Calculated properties

amorphous InGaZnO4, O atom (bonded to 1 In, 1 Ga and 1 Zn; 2.62 Å from the defect) at an O vacancy holding one H (charge +1; as H on metal; the missing O was bonded to 1 Ga and 2 Zn; nearest metals Zn at 1.9 Å, Zn at 2.1 Å, Ga at 2.1 Å, Zn at 2.8 Å and In at 3.3 Å) by HSE06 on r2SCAN geometries (remark: such values missed their lab check; a learned potential made the glass; includes a lasting rearrangement of the glass) → NQCC C_Q for ¹⁷O 5.12 MHz